Calculated properties

MgMnPt$_4$Ga$_2$ (C2/m)
functional: r²SCAN
remark: elastically unstable
elastic constant (C11): 281 GPa
elastic constant (C12): 116 GPa
elastic constant (C13): 146 GPa
elastic constant (C22): 277 GPa
elastic constant (C23): 112 GPa
elastic constant (C33): 274 GPa

NaSbBr$_2$Cl$_4$ (P4$_2$/m)
functional: r2SCAN+rVV10
formation energy: -1.11 eV per atom